DFT results

Task: estimate the PBEsol result for ordered Si1.5Ge0.5C3 (Cm) (remark: doubtful: the cell and its end members may not have kept one structure).
Answer: mixing energy relative to Si2C3 and Ge2C3 in the C2/m structure 3.207 meV atom⁻¹

Task: estimate the HSE06 result for ordered Si0.5Ge1.5C3 (Cm) (remark: doubtful: the cell and its end members may not have kept one structure).
Answer: mixing energy relative to Si2C3 and Ge2C3 in the C2/m structure 2.666 meV atom⁻¹